Simulation summary

ωB97X-D3(BJ) predicts that gaseous Ni(OAc)2⁺ (doublet, cation of: bis(acetato)nickel) has a zero-point energy of 2.838 eV.
ωB97X-D3(BJ) predicts that gaseous SbBr (name: antimony monobromide) has a zero-point energy of 0.017 eV and a harmonic wavenumber of 276 cm-1.
ωB97X-D3(BJ) predicts that gaseous InCp⁺ (doublet, cation of: (cyclopentadienyl)indium) has a zero-point energy of 2.184 eV.
ωB97X-D3(BJ) predicts that gaseous Ru(PhEt)(cod)⁻ (doublet, anion of: (1,5-cyclooctadiene)(ethylbenzene)ruthenium) (remark: the ion is at best metastable) has a zero-point energy of 9.225 eV.
ωB97X-D3(BJ) predicts that gaseous PtCl(CO)⁻ (singlet, anion of: carbonylchloroplatinum) has a zero-point energy of 0.259 eV, a lowest harmonic wavenumber of 86 cm-1 and a highest harmonic wavenumber of 2034 cm-1.
ωB97X-D3(BJ) predicts that gaseous ZnEt(iBu) (name: ethyl(isobutyl)zinc) has a zero-point energy of 5.071 eV.
ωB97X-D3(BJ) gives gaseous TiCl (name: titanium monochloride) a zero-point energy of 0.025 eV and a harmonic wavenumber of 407 cm-1.
ωB97X-D3(BJ) gives gaseous SnH3(OiPr)⁻ (doublet, anion of: trihydrido(isopropoxo)tin) a zero-point energy of 3.114 eV.
ωB97X-D3(BJ) gives gaseous PbBr (name: lead monobromide) a zero-point energy of 0.014 eV and a harmonic wavenumber of 227 cm-1.
ωB97X-D3(BJ) predicts that gaseous TeF2⁻ (doublet, anion of: tellurium difluoride) has a zero-point energy of 0.067 eV.
ωB97X-D3(BJ) gives gaseous Ru(CO)2(CNMe)⁻ (doublet, anion of: dicarbonyl(methyl isocyanide)ruthenium) a zero-point energy of 1.698 eV.
ωB97X-D3(BJ) gives gaseous imidazole⁺ (doublet, cation of: imidazole) a zero-point energy of 1.931 eV.
ωB97X-D3(BJ) gives gaseous LaCl3(NH3)⁺ (doublet, cation of: amminetrichlorolanthanum) a zero-point energy of 1.115 eV, a lowest harmonic wavenumber of 16 cm-1 and a highest harmonic wavenumber of 3558 cm-1.
ωB97X-D3(BJ) gives gaseous SeH(SiH3)⁻ (doublet, anion of: hydrido(silyl)selenium) (remark: the ion is at best metastable) a zero-point energy of 0.793 eV, a lowest harmonic wavenumber of 152 cm-1 and a highest harmonic wavenumber of 2470 cm-1.
ωB97X-D3(BJ) gives gaseous IrCp(C2H4)(CO)⁻ (doublet, anion of: carbonyl(cyclopentadienyl)(ethylene)iridium) (remark: the ion is at best metastable) a zero-point energy of 3.939 eV.
ωB97X-D3(BJ) gives gaseous AlH2Cl (name: chlorodihydridoaluminium) a zero-point energy of 0.400 eV.